DFT results

CrMn2 (P63/mmc); DFT (r2SCAN); dNN(Mn–Mn): 2.43 Å; minimum Cr–Mn interatomic distance: 2.87 Å
Ba2Ag4Sb3As (P-4m2); r²SCAN+rVV10; plasma frequency ωp: 3.93 eV; Fermi-surface rms average of vF: 6.39 ×10⁵ m/s; figure of merit ρ0λ: 22.4 ×10⁻¹⁶ Ω m²; lowest plasma frequency ωp: 1.93 eV; maximum plasma energy ħω_p: 4.61 eV; resistivity–mean free path product along the best axis: 16.5 ×10⁻¹⁶ Ω m²
rhodium trifluoride (Cmc21); r²SCAN + SOC; SOC-induced valence-band spin splitting: 15 meV; valence-band spin-splitting constant: 0.07 eV Å; conduction-band spin splitting Δc: 0.00 meV
Fr2AgCl7 (I4/mmm); r²SCAN+rVV10 shifted to the HSE06 gap; n∞: 2.31; electronic dielectric constant: 5.35; n at 589 nm: 3.06; static electronic birefringence: 0.095; birefringence value (Δn) at λ = 589 nm: 0.965; absorption threshold for vertical transitions at α = 1 μm⁻¹: 1.79 eV
LaCu2Sn (Pmmn); DFT (r2SCAN) (remark: metallic, and in good metals electrons carry most of the heat); B/G: 2.42; vl: 3.99 km/s; transverse acoustic velocity: 2.06 km/s; average sound speed v_avg: 2.30 km/s; Debye temperature TD: 249 K; κph,min: 0.59 W/(m K)
SrPt2SnSi (P4/nmm); DFT (r2SCAN); spectral width of the hyperbolic regime: 0.00 eV; average imaginary part of the interband relative permittivity (800–2500 nm): 34
MnFeCoGa (Pmmm); DFT (r2SCAN); absorptive part of the interband relative permittivity at 0.5 eV: 45; absorptive part of the interband relative permittivity at 0.75 eV: 60; absorptive part of the interband relative permittivity at 1 eV: 42; absorptive part of the interband relative permittivity at 1.25 eV: 33; absorptive part of the interband relative permittivity at 1.5 eV: 27; absorptive part of the interband relative permittivity at 2 eV: 21
K3NaTh2O6 (C2/c); hybrid DFT (HSE06); computed band gap: 5.26 eV